Relaxed structures from a DFT study of these cases:
- an O vacancy with added N near the interface of amorphous La2O3 on amorphous SiO2
- an O vacancy near the interface of amorphous La2O3 on amorphous SiO2

They can include metastable forms and reference structures, such as a clean host or a free molecule. Learned potentials proposed many of the starting structures, and made any amorphous part.

A periodic cell (La36NO123Si35, charge +2, net moment 1 μB), relaxed in r2SCAN:
195
Lattice="11 0 0 0 11 0 0 0 26.0342" pbc="T T T"
O 4.754 5.811 0.266
O 0.97 8.211 0.337
O 5.818 8.179 0.256
La 1.362 0.867 0.392
O 7.47 10.913 0.597
O 2.83 3.346 0.713
La 8.828 3.015 0.799
O 10.027 0.46 0.853
O 0.258 3.37 0.945
La 10.371 6.468 0.866
O 3.037 10.473 1.009
La 2.848 7.161 1.385
O 6.102 3.229 1.483
O 8.782 4.933 2.248
O 5.402 10.648 2.309
La 7.28 8.98 2.354
O 0.982 6.153 2.537
O 9.508 8.221 2.506
La 6.341 5.304 2.694
O 8.68 2.04 2.947
O 1.337 0.931 2.966
La 2.273 4.012 3.058
O 3.972 5.644 3.136
La 6.477 1.529 3.229
La 10.141 0.001 3.347
O 2.831 8.428 3.322
La 3.249 10.645 3.349
O 6.361 7.474 3.89
O 7.903 10.349 4.201
La 10.952 7.385 4.292
O 6.817 3.874 4.421
La 9.373 3.94 4.383
O 3.426 2.716 4.609
O 0.763 4.075 4.886
La 4.066 7.254 4.953
O 10.252 1.578 5.145
O 10.833 9.546 5.155
O 6.04 1.239 5.547
O 9.263 6.135 5.534
La 1.477 1.787 5.62
O 2.963 10.743 5.808
O 1.71 7.33 6.007
La 7.617 8.379 5.952
La 5.188 3.468 6.085
La 8.279 0.997 6.207
O 3.962 5.465 6.449
O 5.439 8.205 6.74
La 1.616 5.174 6.934
La 1.398 9.451 6.953
La 4.913 10.681 7.263
O 8.699 2.997 7.444
O 7.447 10.379 7.509
O 1.546 2.791 7.727
La 8.724 5.56 7.879
O 8.537 7.825 8.018
O 6.288 4.808 8.093
O 4.973 1.977 8.159
O 3.242 9.641 8.53
O 10.931 5.252 8.551
La 4.83 6.502 8.614
O 0.239 10.733 8.612
O 2.863 5.335 9.052
La 10.547 2.688 9.216
La 7.019 2.782 9.195
La 9.239 9.739 9.247
La 3.174 2.899 9.44
O 8.758 1.254 10.03
O 8.651 4.365 10.077
La 0.985 5.989 10.51
La 1.953 9.966 10.458
O 10.938 8.433 10.575
O 1.046 3.601 10.723
O 2.54 1.217 10.903
O 6.022 6.609 10.94
N 2.94 7.516 10.966
O 6.503 2.756 11.525
O 3.793 8.383 11.533
O 8.388 9.714 11.456
O 4.002 3.85 11.6
La 6.3 8.724 11.822
La 7.932 5.211 12.044
La 8.273 1.04 12.263
Si 5.296 3.323 12.438
O 5.831 10.997 12.388
La 1.919 2.583 12.62
O 10.505 6.183 12.667
O 10.868 1.492 12.802
La 4.119 6.184 12.766
La 10.13 8.652 12.759
O 1.395 9.627 12.869
O 1.84 5.094 13.136
O 5.85 4.621 13.225
O 8.715 3.325 13.27
O 8.013 7.508 13.334
O 4.653 2.17 13.425
Si 5.006 0.58 13.633
Si 0.476 5.611 13.84
O 5.582 7.72 13.943
O 3.548 10.914 13.887
O 9.58 10.649 14.011
Si 2.126 10.171 14.184
Si 10.646 0.818 14.275
Si 7.043 7.709 14.638
Si 9.401 3.457 14.718
O 10.711 4.449 14.677
O 1.126 0.317 14.845
O 6.038 0.493 14.889
O 0.877 6.848 14.883
O 9.982 2.009 15.213
O 2.475 8.91 15.159
O 7.314 9.173 15.305
O 3.453 6.352 15.377
O 8.255 4.074 15.714
Si 2.185 7.412 15.675
O 7.384 6.589 15.756
Si 6.685 10.494 15.987
O 5.609 4.772 16.191
Si 7.211 5.115 16.396
Si 4.196 5.446 16.577
O 7.832 0.287 16.801
O 3.08 4.341 16.969
O 5.466 10.083 16.964
O 2.076 7.485 17.289
O 0.984 2.88 17.733
O 4.434 6.48 17.8
O 7.569 5.119 17.988
Si 8.317 1.108 18.096
O 9.921 1.322 18.105
O 7.574 2.542 18.225
Si 2.403 3.505 18.178
Si 3.287 7.477 18.388
Si 5.214 9.84 18.531
O 3.456 2.342 18.561
O 3.906 8.921 18.674
Si 10.767 2.541 18.754
O 9.763 3.812 18.922
Si 8.139 3.909 18.904
O 6.56 9.139 19.145
O 4.91 0.241 19.29
O 7.949 0.33 19.453
O 2.017 4.433 19.458
Si 3.815 1.32 19.76
O 2.753 6.908 19.778
Si 7.659 9.89 20.075
O 2.479 0.547 20.248
O 0.377 2.148 20.212
O 9.085 9.151 20.313
O 7.623 4.05 20.436
Si 2.541 5.509 20.536
O 4.425 2.226 20.97
Si 1.138 0.99 21.055
O 3.944 4.904 21.079
O 0.403 8.178 21.234
O 0.103 10.768 21.174
Si 10.323 9.375 21.357
O 6.882 10.134 21.468
Si 4.436 3.58 21.844
O 1.547 5.885 21.774
Si 7.481 3.807 22.015
Si 1.407 7.44 22.268
O 2.95 8.024 22.279
O 5.906 3.849 22.445
O 1.667 1.533 22.492
O 8.041 2.347 22.491
O 8.191 4.993 22.846
O 9.647 9.376 22.822
Si 6.383 10.042 22.955
O 3.498 3.382 23.163
O 4.838 9.615 23.2
Si 3.93 8.295 23.514
O 6.461 0.499 23.676
Si 2.486 2.199 23.712
O 0.887 7.74 23.772
O 7.251 8.957 23.778
Si 7.641 1.633 23.898
O 4.913 7.087 23.94
Si 8.838 8.682 24.003
O 9.092 7.104 24.136
Si 8.385 5.644 24.307
O 8.908 0.855 24.569
O 1.362 2.966 24.64
O 3.416 1.341 24.724
O 0.999 10.331 24.724
O 3.082 8.649 24.869
Si 1.378 8.817 24.938
O 7.094 2.701 24.951
O 6.949 5.928 25.06
O 9.298 4.842 25.328
Si 5.633 6.839 25.401
O 9.223 9.321 25.442
La 4.961 3.549 25.577
O 1.492 5.498 25.878
Si 8.906 10.865 25.899
Si 1.452 3.918 26.01
La 4.938 10.52 25.982

A periodic cell (La36NO123Si35, charge +3), relaxed in r2SCAN:
195
Lattice="11 0 0 0 11 0 0 0 26.0342" pbc="T T T"
Si 1.499 3.943 0.005
O 4.806 5.82 0.288
O 5.891 8.176 0.261
La 1.452 0.88 0.376
O 1.017 8.22 0.354
O 7.549 10.95 0.616
La 8.889 3.013 0.714
O 2.884 3.381 0.736
O 10.109 0.472 0.826
La 10.431 6.468 0.848
O 0.301 3.422 0.984
O 3.113 10.455 1.003
La 2.897 7.162 1.364
O 6.168 3.237 1.486
O 8.836 4.986 2.183
La 7.415 8.995 2.317
O 5.487 10.646 2.325
O 1.036 6.116 2.548
O 9.644 8.274 2.556
La 6.417 5.299 2.67
O 8.827 2.105 2.882
O 1.467 1 2.969
La 2.381 4.032 3.094
La 6.634 1.51 3.207
O 4.064 5.643 3.182
La 10.268 0.065 3.321
O 2.824 8.401 3.338
La 3.323 10.631 3.33
O 6.457 7.499 3.875
O 8.054 10.416 4.127
La 9.534 4.021 4.216
La 0.177 7.458 4.287
O 7.035 3.912 4.43
O 3.557 2.765 4.66
O 0.947 4.211 5.047
La 4.155 7.277 4.954
O 10.373 1.703 5.078
O 0.055 9.661 5.236
O 6.245 1.267 5.538
O 9.352 6.336 5.484
La 1.605 1.888 5.629
La 7.752 8.309 5.843
O 3.098 10.74 5.774
O 1.9 7.38 6.045
La 5.383 3.5 6.098
La 8.499 1.026 6.237
O 4.206 5.542 6.64
O 5.491 8.353 6.65
La 1.552 9.509 6.968
La 1.919 5.27 7.128
La 5.133 10.738 7.107
O 7.72 10.273 7.393
O 9.121 2.831 7.701
O 1.87 2.743 7.808
La 9.021 5.452 7.76
O 6.662 4.705 7.864
O 5.372 1.976 8.142
O 7.974 7.51 8.111
O 0.173 5.899 8.426
La 5.544 6.617 8.489
O 0.122 10.606 8.638
O 3.36 10.628 8.719
La 7.301 2.886 9.264
O 3.184 6.623 9.306
La 9.092 9.537 9.296
La 3.397 1.983 9.399
La 10.835 2.036 9.351
O 8.791 1.139 10.146
O 8.782 4.713 10.156
N 2.714 7.156 10.55
La 1.832 9.72 10.541
O 0.843 3.607 10.697
La 0.473 5.92 10.652
O 10.717 8.388 10.705
O 1.911 1.029 10.874
O 6.076 6.553 10.922
O 3.667 8.111 11.104
O 3.85 3.618 11.354
O 6.399 2.672 11.479
O 8.18 9.655 11.463
La 6.076 8.699 11.796
La 7.807 5.263 12.129
La 8.11 0.991 12.335
Si 5.125 3.241 12.301
O 5.615 10.96 12.384
La 1.714 2.653 12.554
La 3.924 6.128 12.575
O 10.263 6.2 12.845
O 10.732 1.49 12.884
La 9.9 8.661 12.884
O 1.268 9.535 12.893
O 5.587 4.577 13.076
O 1.653 5.161 13.073
O 4.46 2.141 13.344
O 8.573 3.278 13.292
O 7.796 7.517 13.344
Si 4.823 0.571 13.64
Si 0.334 5.603 13.918
O 5.351 7.682 13.874
O 3.368 10.901 13.903
O 9.395 10.661 14.051
Si 1.971 10.117 14.217
Si 10.496 0.803 14.341
Si 6.795 7.714 14.625
Si 9.284 3.426 14.728
O 10.662 4.334 14.664
O 0.935 0.206 14.902
O 5.876 0.535 14.882
O 0.756 6.79 14.983
O 2.369 8.855 15.162
O 7.071 9.196 15.246
O 9.82 1.982 15.281
O 3.347 6.295 15.353
O 8.178 4.158 15.683
Si 2.105 7.361 15.704
O 7.162 6.622 15.762
Si 6.539 10.534 15.982
O 5.515 4.712 16.17
Si 7.093 5.131 16.398
Si 4.11 5.408 16.556
O 7.738 0.291 16.759
O 2.998 4.317 16.984
O 5.357 10.143 17.001
O 2.03 7.463 17.314
O 0.948 2.835 17.762
O 4.387 6.458 17.76
O 7.484 5.122 17.98
Si 8.25 1.102 18.061
O 9.857 1.307 18.091
O 7.515 2.542 18.19
Si 2.362 3.471 18.207
Si 3.257 7.449 18.393
O 3.446 2.33 18.575
Si 5.166 9.833 18.568
O 3.879 8.887 18.698
Si 10.704 2.521 18.755
O 9.706 3.806 18.88
Si 8.082 3.906 18.877
O 6.533 9.126 19.133
O 4.867 0.21 19.365
O 7.888 0.32 19.417
O 1.988 4.389 19.5
Si 3.786 1.321 19.792
O 2.732 6.873 19.781
Si 7.645 9.878 20.052
O 0.288 2.147 20.23
O 2.431 0.581 20.27
O 9.087 9.165 20.292
O 7.589 4.041 20.418
Si 2.519 5.485 20.554
O 4.407 2.227 20.997
Si 1.093 1.021 21.076
O 3.937 4.906 21.09
O 0.408 8.187 21.244
O 0.086 10.778 21.208
Si 10.318 9.378 21.351
O 6.892 10.106 21.463
O 1.535 5.882 21.795
Si 4.437 3.588 21.857
Si 7.479 3.807 21.999
Si 1.411 7.442 22.275
O 2.964 8.006 22.292
O 1.637 1.585 22.506
O 8.049 2.347 22.471
O 5.91 3.85 22.458
O 8.203 4.993 22.826
O 9.635 9.373 22.814
Si 6.397 10.028 22.949
O 3.507 3.406 23.187
O 4.853 9.608 23.209
Si 3.952 8.28 23.518
O 6.491 0.485 23.673
Si 2.49 2.224 23.717
O 0.898 7.752 23.785
O 7.258 8.954 23.797
Si 7.665 1.627 23.876
O 4.949 7.082 23.954
Si 8.847 8.681 24.004
O 9.107 7.106 24.14
Si 8.416 5.639 24.285
O 8.945 0.872 24.558
O 3.425 1.351 24.72
O 1.386 2.981 24.68
O 1.041 10.336 24.74
O 7.118 2.691 24.936
O 3.111 8.628 24.881
Si 1.412 8.818 24.945
O 6.985 5.901 25.062
O 9.356 4.842 25.289
Si 5.685 6.838 25.404
O 9.248 9.325 25.442
La 5.003 3.559 25.565
O 1.546 5.523 25.883
Si 8.973 10.881 25.886
La 5.015 10.511 25.98

A periodic cell (La36NO123Si35, charge +1), relaxed in r2SCAN:
195
Lattice="11 0 0 0 11 0 0 0 26.0342" pbc="T T T"
La 4.913 10.467 0.073
O 4.708 5.782 0.259
O 5.803 8.139 0.307
La 1.318 0.892 0.354
O 0.916 8.186 0.369
O 7.418 10.849 0.632
O 2.727 3.398 0.697
O 9.976 0.465 0.817
La 8.721 3.009 0.785
O 0.141 3.337 0.884
La 10.255 6.463 0.892
O 2.975 10.478 1.017
La 2.745 6.988 1.394
O 5.953 3.191 1.527
O 8.665 4.956 2.184
O 9.49 8.228 2.523
La 7.261 8.979 2.492
O 5.312 10.595 2.452
O 0.843 6.051 2.558
La 6.255 5.307 2.702
O 1.317 1.101 2.843
O 8.533 2.038 2.876
La 2.304 3.83 3.11
O 3.91 5.598 3.159
La 10.089 0.116 3.273
O 2.62 8.267 3.317
La 6.361 1.547 3.369
La 2.991 10.536 3.376
O 6.297 7.478 3.979
La 0.123 7.553 4.22
La 9.385 4.021 4.329
O 6.792 3.95 4.43
O 7.989 10.247 4.374
O 3.476 2.586 4.646
O 0.417 9.861 4.782
O 0.828 3.965 4.914
O 10.169 1.722 4.988
La 4.008 7.281 5.006
O 9.473 6.08 5.547
O 6.186 1.324 5.681
La 1.36 1.702 5.66
O 3.067 10.648 5.777
La 5.209 3.525 6.137
O 1.676 7.408 6.123
La 7.471 8.417 6.098
La 8.495 0.957 6.379
O 3.915 5.481 6.397
La 1.585 5.142 6.893
O 5.308 8.225 6.876
La 1.375 9.563 6.994
La 4.918 10.79 7.246
O 8.735 3.059 7.472
O 7.348 10.338 7.588
O 10.559 0.102 7.689
O 1.491 2.726 7.713
La 8.783 5.6 7.866
O 8.643 7.881 8.029
O 6.336 4.867 8.073
O 4.991 2.05 8.189
O 10.97 5.235 8.587
O 3.028 10.163 8.551
La 4.761 6.465 8.765
O 2.903 5.066 8.957
La 10.503 2.743 9.187
La 7.01 2.867 9.212
La 9.259 9.846 9.195
La 3.115 2.702 9.442
O 8.758 1.284 10.043
O 8.68 4.38 10.082
La 1.225 5.877 10.487
O 0.135 8.863 10.461
O 1.091 3.531 10.748
N 3.142 7.294 10.726
La 2.341 9.806 10.728
O 6.229 6.46 11.005
O 2.598 1.133 11.092
O 4.167 8.258 11.131
O 8.47 9.75 11.448
O 6.546 2.726 11.553
O 4.047 3.819 11.561
La 6.42 8.685 11.753
La 7.989 5.209 12.067
La 8.301 1.047 12.269
Si 5.32 3.303 12.435
O 5.817 10.934 12.358
O 10.618 6.263 12.605
La 1.955 2.578 12.675
La 4.206 6.209 12.692
La 10.232 8.725 12.677
O 10.907 1.448 12.838
O 1.515 9.507 13.027
O 1.914 5.116 13.104
O 5.861 4.588 13.248
O 8.75 3.278 13.29
O 8.127 7.548 13.341
O 4.675 2.134 13.415
Si 5.053 0.551 13.623
Si 0.547 5.65 13.79
O 5.667 7.742 13.892
O 3.624 10.868 13.99
O 9.643 10.615 14.077
Si 10.693 0.801 14.317
Si 2.198 10.149 14.322
O 10.756 4.473 14.594
Si 7.117 7.727 14.614
Si 9.465 3.455 14.713
O 6.155 0.499 14.832
O 1.182 0.319 14.899
O 0.95 6.846 14.878
O 10.064 2.026 15.245
O 2.531 8.925 15.344
O 7.359 9.161 15.349
O 3.524 6.36 15.388
O 8.334 4.089 15.721
O 7.418 6.58 15.722
Si 2.235 7.383 15.714
Si 6.737 10.507 15.973
O 5.661 4.752 16.197
Si 7.261 5.116 16.38
Si 4.244 5.423 16.573
O 7.87 0.287 16.82
O 3.118 4.31 16.935
O 5.476 10.153 16.922
O 2.088 7.364 17.328
O 0.983 2.893 17.723
O 4.468 6.423 17.831
O 7.607 5.135 17.978
Si 8.326 1.114 18.118
O 9.932 1.319 18.147
O 7.592 2.555 18.212
Si 2.402 3.528 18.159
Si 3.322 7.438 18.395
Si 5.209 9.857 18.477
O 3.429 2.36 18.592
O 3.922 8.907 18.583
Si 10.78 2.553 18.762
O 9.776 3.822 18.932
Si 8.152 3.919 18.899
O 6.556 9.164 19.098
O 4.876 0.236 19.264
O 2 4.509 19.394
O 7.923 0.356 19.481
Si 3.787 1.307 19.763
O 2.822 6.942 19.824
Si 7.622 9.903 20.077
O 2.455 0.52 20.243
O 0.405 2.172 20.216
O 9.05 9.164 20.314
O 7.619 4.044 20.424
Si 2.529 5.528 20.528
O 4.401 2.188 20.986
Si 1.124 0.984 21.056
O 3.907 4.866 21.059
O 0.062 10.783 21.161
O 0.37 8.191 21.251
Si 10.287 9.387 21.363
O 6.809 10.101 21.456
Si 4.407 3.557 21.84
O 1.515 5.895 21.751
Si 7.455 3.803 22.003
Si 1.367 7.439 22.287
O 2.907 8.02 22.311
O 5.879 3.842 22.414
O 1.654 1.514 22.493
O 8.011 2.348 22.496
O 8.149 5.002 22.823
O 9.6 9.396 22.82
Si 6.315 10.049 22.954
O 3.466 3.382 23.154
O 4.777 9.616 23.214
Si 3.884 8.294 23.549
O 6.381 0.52 23.636
Si 2.447 2.213 23.714
O 0.842 7.717 23.791
O 7.203 8.989 23.786
Si 7.57 1.629 23.891
O 4.885 7.097 23.962
Si 8.789 8.689 23.996
O 9.03 7.11 24.091
Si 8.34 5.647 24.29
O 8.81 0.822 24.57
O 1.306 2.989 24.603
O 3.364 1.37 24.745
O 0.958 10.297 24.726
O 7.018 2.694 24.944
O 3.036 8.614 24.908
Si 1.331 8.787 24.974
O 6.91 5.921 25.053
O 9.254 4.839 25.297
Si 5.599 6.823 25.422
O 9.187 9.303 25.439
La 4.876 3.504 25.613
O 1.359 5.508 25.849
Si 8.839 10.838 25.906
Si 1.337 3.929 25.991

A periodic cell (La36NO123Si35, charge -1), relaxed in r2SCAN:
195
Lattice="11 0 0 0 11 0 0 0 26.0342" pbc="T T T"
Si 1.34 3.895 0.052
La 4.879 10.437 0.078
O 5.686 8.083 0.242
O 0.924 8.201 0.333
La 1.313 0.868 0.473
O 7.385 10.824 0.551
O 9.949 0.427 0.792
La 8.69 2.989 0.762
O 2.705 3.344 0.814
O 0.091 3.293 0.887
La 10.303 6.444 0.901
O 2.988 10.445 1.083
La 2.797 7.019 1.38
O 6.095 3.262 1.511
O 8.765 4.971 2.165
O 5.364 10.539 2.421
O 9.499 8.266 2.537
La 7.232 8.966 2.459
O 0.89 6.088 2.569
O 8.586 2.035 2.819
La 6.452 5.309 2.787
O 1.262 0.915 2.897
O 4.091 5.706 2.885
La 10.033 0.025 3.278
La 2.705 3.794 3.329
La 6.337 1.518 3.426
O 2.73 8.279 3.376
La 3.107 10.621 3.491
O 4.032 2.123 4.012
O 6.388 7.466 4.004
La 9.614 3.89 4.212
La 0.181 7.55 4.216
O 7.888 10.26 4.324
O 6.955 4.034 4.534
O 0.974 3.626 4.869
La 4.009 7.127 4.95
O 0.312 9.814 4.88
O 10.078 1.628 5.016
O 3.579 4.872 5.544
O 9.969 5.793 5.591
O 6.309 1.426 5.743
La 1.19 1.469 5.825
O 2.955 10.699 5.973
O 1.806 7.32 6.057
La 7.41 8.532 6.07
La 5.346 3.489 6.218
La 8.453 1.001 6.487
La 1.448 5.087 6.769
O 5.247 8.209 6.789
La 1.298 9.385 7.073
O 8.745 3.095 7.556
O 7.372 10.288 7.621
O 10.593 0.124 7.68
O 1.474 2.757 7.735
La 4.853 10.539 7.694
La 8.797 5.602 7.766
O 8.894 7.927 7.778
O 6.301 4.899 8.025
O 5.019 2.013 8.283
O 10.909 5.229 8.575
O 2.801 9.87 8.645
O 2.914 5.343 8.765
La 4.789 6.824 9.107
La 10.557 2.849 9.228
La 9.297 9.809 9.174
La 7.014 2.948 9.267
La 3.164 2.935 9.388
O 5.253 9.185 9.74
O 8.866 1.335 10.024
O 8.61 4.479 10.128
La 1.232 6.114 10.447
O 0.122 8.622 10.509
O 1.164 3.69 10.747
O 2.616 1.233 10.918
La 2.83 9.743 10.893
O 6.246 6.579 11.063
N 3.249 7.279 11.073
O 8.497 9.825 11.439
O 4.182 3.808 11.518
O 6.521 2.389 11.575
La 6.346 8.849 11.671
La 8.058 5.37 12.109
La 8.51 1.135 12.23
Si 5.399 3.191 12.416
O 4.83 10.559 12.424
La 2.007 2.582 12.581
O 10.67 6.265 12.638
La 10.296 8.763 12.656
La 4.223 6.121 12.773
O 10.992 1.476 13.017
O 1.543 9.747 13.1
O 8.836 3.366 13.248
O 6.042 4.453 13.181
O 1.937 5.033 13.26
O 4.624 2.108 13.408
O 8.204 7.607 13.378
Si 4.748 0.496 13.704
Si 0.561 5.636 13.84
O 5.687 7.733 13.899
O 9.51 10.699 14.056
O 3.36 0.226 14.511
Si 10.598 0.811 14.453
Si 2.056 10.243 14.529
O 6.124 0.333 14.599
Si 7.137 7.751 14.594
Si 9.44 3.506 14.725
O 10.706 4.544 14.71
O 0.934 6.871 14.905
O 0.892 0.163 15.235
O 9.95 2.069 15.315
O 3.509 6.398 15.428
O 2.494 8.939 15.409
O 7.37 9.137 15.427
O 8.253 4.08 15.7
O 7.419 6.586 15.701
Si 2.207 7.396 15.746
Si 6.711 10.521 15.882
O 5.625 4.772 16.18
Si 7.226 5.139 16.356
Si 4.218 5.441 16.585
O 7.806 0.402 16.693
O 3.094 4.326 16.944
O 5.448 10.257 16.871
O 2.061 7.338 17.367
O 0.96 2.9 17.731
O 4.464 6.418 17.858
Si 8.277 1.16 18.029
O 7.581 5.172 17.958
O 9.886 1.339 18.128
O 7.556 2.601 18.169
Si 2.368 3.557 18.167
Si 3.317 7.441 18.401
Si 5.176 9.895 18.412
O 3.902 8.924 18.511
O 3.399 2.402 18.623
Si 10.744 2.563 18.754
O 9.749 3.841 18.908
Si 8.125 3.952 18.87
O 6.514 9.179 19.032
O 4.824 0.246 19.236
O 7.844 0.372 19.364
O 1.952 4.561 19.381
Si 3.755 1.321 19.768
O 2.858 6.96 19.849
Si 7.584 9.93 20
O 2.418 0.546 20.246
O 0.363 2.19 20.216
O 9.028 9.218 20.227
O 7.598 4.066 20.394
Si 2.502 5.548 20.535
O 4.393 2.171 20.996
Si 1.094 1.014 21.072
O 3.841 4.83 21.08
O 0.035 10.806 21.15
O 0.303 8.208 21.205
Si 10.237 9.419 21.314
O 6.801 10.129 21.391
O 1.478 5.94 21.738
Si 4.384 3.536 21.863
Si 7.44 3.814 21.975
O 2.833 8.114 22.239
Si 1.315 7.492 22.256
O 8.006 2.358 22.449
O 5.866 3.861 22.372
O 1.629 1.537 22.507
O 8.146 5 22.791
O 9.522 9.428 22.751
Si 6.278 10.1 22.887
O 4.724 9.702 23.081
O 3.476 3.334 23.187
Si 3.848 8.38 23.451
O 6.357 0.567 23.557
O 7.146 9.041 23.743
Si 2.439 2.181 23.766
O 4.889 7.2 23.791
O 0.799 7.772 23.757
Si 7.552 1.652 23.854
Si 8.729 8.709 23.936
O 8.966 7.133 23.978
Si 8.299 5.672 24.256
O 8.787 0.835 24.532
O 1.335 2.973 24.669
O 0.944 10.345 24.726
O 3.359 1.32 24.775
O 3.022 8.67 24.827
O 6.993 2.722 24.888
O 6.85 5.948 24.967
Si 1.316 8.832 24.951
O 9.21 4.898 25.287
Si 5.503 6.819 25.277
O 9.167 9.301 25.371
La 4.855 3.481 25.707
O 1.354 5.469 25.894
Si 8.82 10.832 25.861
O 4.515 5.761 25.979

A periodic cell (La36NO123Si35, net moment 1 μB), relaxed in r2SCAN:
195
Lattice="11 0 0 0 11 0 0 0 26.0342" pbc="T T T"
Si 1.342 3.889 0.061
La 4.89 10.435 0.059
O 5.707 8.084 0.255
O 0.924 8.193 0.334
La 1.321 0.858 0.46
O 7.393 10.825 0.571
O 9.957 0.424 0.802
La 8.693 2.983 0.757
O 2.712 3.347 0.821
O 0.096 3.289 0.904
La 10.303 6.442 0.899
O 3 10.437 1.076
La 2.789 7.013 1.371
O 6.087 3.257 1.527
O 8.755 4.98 2.17
O 5.371 10.542 2.431
La 7.237 8.97 2.463
O 0.874 6.082 2.587
O 9.52 8.311 2.58
O 8.59 2.031 2.83
La 6.444 5.298 2.796
O 1.278 0.919 2.914
O 4.086 5.719 2.908
La 10.041 0.027 3.275
La 2.706 3.805 3.311
La 6.344 1.514 3.426
O 2.676 8.274 3.381
La 3.116 10.602 3.47
O 6.383 7.478 4.027
O 4.058 2.193 4.078
La 9.639 3.896 4.186
La 0.206 7.577 4.219
O 7.893 10.277 4.345
O 6.96 4.01 4.548
O 0.992 3.619 4.868
O 0.334 9.853 4.93
O 10.093 1.643 5.022
La 3.995 7.144 4.951
O 3.57 4.912 5.582
O 10.019 5.768 5.618
O 6.263 1.373 5.779
La 1.201 1.476 5.798
O 3.037 10.629 5.923
O 1.809 7.351 6.116
La 7.377 8.54 6.081
La 5.31 3.458 6.179
La 8.444 0.988 6.462
La 1.435 5.092 6.755
O 5.228 8.159 6.849
La 1.328 9.445 7.08
O 8.733 3.079 7.569
La 4.829 10.598 7.635
O 10.558 0.139 7.688
O 1.454 2.762 7.728
La 8.797 5.587 7.743
O 7.347 10.301 7.663
O 8.818 7.901 7.794
O 6.288 4.93 8.026
O 4.992 2.033 8.289
O 10.918 5.257 8.613
O 2.735 10.299 8.646
O 2.909 5.332 8.807
La 4.841 6.717 8.994
La 10.536 2.811 9.214
La 9.288 9.807 9.162
La 7.003 2.938 9.255
La 3.124 2.886 9.403
O 5.031 9.066 9.789
O 8.852 1.34 10.04
O 8.582 4.494 10.114
La 1.195 6.074 10.404
O 0.134 8.64 10.476
O 1.124 3.696 10.754
La 2.784 9.895 10.864
O 2.602 1.28 11.026
O 6.156 6.553 11.093
N 3.245 7.356 11.062
O 8.453 9.811 11.41
O 4.16 3.822 11.529
O 6.494 2.386 11.559
La 6.306 8.84 11.649
La 8.056 5.359 12.101
La 8.477 1.123 12.239
Si 5.376 3.177 12.408
O 4.841 10.582 12.394
La 1.96 2.648 12.64
O 10.655 6.28 12.62
La 10.276 8.77 12.629
La 4.29 6.075 12.822
O 10.985 1.454 12.994
O 1.533 9.71 13.079
O 8.83 3.364 13.227
O 6.03 4.436 13.183
O 1.962 5.137 13.174
O 8.191 7.603 13.349
O 4.602 2.111 13.411
Si 4.738 0.497 13.693
Si 0.57 5.661 13.808
O 5.686 7.72 13.884
O 9.498 10.684 14.03
Si 10.593 0.79 14.433
O 3.347 0.202 14.481
Si 2.049 10.213 14.508
O 6.111 0.338 14.59
O 10.781 4.48 14.621
Si 7.142 7.757 14.581
Si 9.463 3.499 14.695
O 0.93 6.85 14.915
O 0.882 0.133 15.209
O 9.947 2.055 15.287
O 3.516 6.368 15.418
O 2.5 8.912 15.383
O 7.364 9.151 15.393
O 8.308 4.123 15.673
O 7.427 6.6 15.691
Si 2.215 7.375 15.745
Si 6.708 10.529 15.877
O 5.653 4.775 16.165
Si 7.255 5.15 16.352
Si 4.24 5.425 16.59
O 7.81 0.409 16.676
O 3.123 4.303 16.942
O 5.456 10.255 16.871
O 2.078 7.322 17.362
O 0.973 2.896 17.721
O 7.605 5.172 17.95
O 4.481 6.412 17.851
Si 8.285 1.16 18.019
O 9.895 1.338 18.113
O 7.569 2.606 18.156
Si 2.381 3.546 18.168
Si 3.333 7.433 18.401
Si 5.185 9.891 18.414
O 3.912 8.918 18.501
O 3.404 2.392 18.636
Si 10.757 2.556 18.746
O 9.764 3.836 18.904
Si 8.141 3.95 18.869
O 6.522 9.176 19.035
O 4.831 0.24 19.24
O 7.85 0.37 19.351
O 1.96 4.563 19.368
Si 3.763 1.311 19.781
O 2.876 6.953 19.848
Si 7.591 9.933 20.001
O 0.378 2.181 20.206
O 9.033 9.223 20.237
O 2.428 0.533 20.261
O 7.612 4.061 20.392
Si 2.509 5.541 20.531
O 4.401 2.159 21.01
Si 1.101 1.011 21.076
O 3.841 4.816 21.079
O 0.315 8.211 21.207
O 0.038 10.81 21.165
Si 10.245 9.418 21.322
O 6.805 10.14 21.392
O 1.483 5.936 21.732
Si 4.392 3.53 21.866
Si 7.449 3.812 21.975
O 2.846 8.101 22.245
Si 1.324 7.486 22.253
O 5.874 3.861 22.372
O 1.632 1.546 22.511
O 8.008 2.354 22.456
O 8.155 4.994 22.799
O 9.535 9.417 22.763
Si 6.287 10.093 22.889
O 4.735 9.693 23.098
O 3.489 3.334 23.199
Si 3.857 8.367 23.458
O 6.365 0.556 23.575
O 7.154 9.03 23.741
Si 2.445 2.184 23.767
O 4.897 7.189 23.81
O 0.808 7.761 23.757
Si 7.557 1.648 23.859
Si 8.736 8.701 23.945
O 8.974 7.125 24.007
Si 8.305 5.662 24.265
O 8.792 0.839 24.549
O 1.34 2.971 24.68
O 0.949 10.335 24.732
O 3.359 1.319 24.782
O 3.028 8.659 24.835
O 6.995 2.716 24.899
Si 1.321 8.821 24.948
O 6.855 5.931 24.982
O 9.217 4.886 25.298
Si 5.518 6.816 25.294
O 9.165 9.298 25.382
La 4.862 3.486 25.697
O 1.353 5.466 25.914
Si 8.825 10.829 25.87
O 4.53 5.764 26.012
